| formula | space group | method | atomic volume [A^3/atom] |
|---|---|---|---|
| GaAl3AsSb3 | Cm | PET-OMAD-S (machine-learned potential) | 27.4 |
| ordered Sn₀.₃₇₅Si₀.₆₂₅ | P4̄3m | GFN1-xTB (tight binding) | 25.6 |